DFT results

bare tungsten(110) versus amorphous SiO2, OH coverage 4.1 nm⁻², initial uptake of TaCl5 after the inhibitor (dimethylamino)trimethylsilane (100 Pa; a full layer wherever it stays), partial pressure of the precursor: 10 Pa by transition-state theory on r²SCAN+rVV10 (no better than guessing on published processes) (remark: this method missed its lab check on sticking probabilities; first steps on ideal surfaces, not a film's selectivity; one patch of a glass that a learned potential made; the slab has a lower form; this approach missed its lab check on selectivity; uptake on W(110) is rough) -> log10 of the uptake rate on W(110) over that on SiO2 (250 °C) 13.6